First-principles data

Crystal  Symmetry  Method  ¹¹⁹Sn Mössbauer isomer shift [mm/s]
I2 O4 S1 Sn1  P4/nmm  r2SCAN+rVV10, calibrated  1.05